Computed values

We ran HSE06 on AgCu(CN)2 [R-3m] and found that its calculated bandgap energy is 3.89 eV.

We ran HSE06 on RbAg2VS4 [P2] and found that its calculated bandgap energy is 1.61 eV.

We ran r2SCAN on Hf2WRe3 [P63/mmc] and found that its calculated bandgap energy is 0.00 eV.

We ran r2SCAN on CaC2 (calcium dicarbide) [Immm] and found that its calculated bandgap energy is 2.75 eV.

When Ba3La2Al2O7(O2)2 [I4mm] is calculated with HSE06, the calculated bandgap energy is 1.16 eV.

When Li2In [Cmcm] is calculated with r2SCAN, the calculated bandgap energy is 0.00 eV.

We ran HSE06 on TlCo2AlO6 [C2/m] and found that its calculated bandgap energy is 2.82 eV.

When Cu3NbSe3S [R3m] is calculated with HSE06, the calculated bandgap energy is 2.23 eV.